Simulation summary

r2SCAN+SOC gives the (100) TiZrTe3 surface in P2_1/m, no. 11 (13.5 Å thick film) a density of states within about 0.2 eV of the Fermi energy of 0.762 states/eV per atom.

HISS gives Ga2Ti6N in P4/mmm, no. 123 a density of states within about 0.4 eV of the Fermi energy of 0.658 states/eV per atom.